First-principles data

| Compound | Symmetry | Functional | Remark | Principal plasma energy ratio ħω_p,mid/ħω_p,max |
|---|---|---|---|---|
| rhombohedral Hg5 Se1 Te4 | R3m, No. 160 | r2SCAN+rVV10 | only rough, in a semimetal | 1 |